Simulation summary

Compound	Space group	System	Functional	Remark	Result
InGaZn2	Pmma, no. 51	-	HSE06	-	calculated energy gap 0.00 eV
NiCoMnV	Pmmm, no. 47	-	PBEsol	doubtful	Debye temperature from elastic constants 570.4 K
Zr2S	P6_3/mmc, no. 194	external pressure of 2.5 GPa	GFN1-xTB (tight binding)	-	average volume per atom 23.4 Å³/atom
CuKRbAs	P2_1/m, no. 11	-	CAM-B3LYP	-	calculated energy gap 4.19 eV
AuLa	P6_3/mmc, no. 194	cell parameters taken from LaPt	HSE12s+SOC	-	calculated energy gap 0.00 eV
C12H24N2Te2	P-1	-	GW (G0W0@HSE06)	-	calculated energy gap 3.32 eV
Fe5Si	P-3m1	-	PBEsol+DMFT	-	calculated energy gap 0.00 eV
NaYBaTe3	Cmcm, no. 63	-	TASK	-	hole eff. mass (directional harmonic avg.) 0.448 mₑ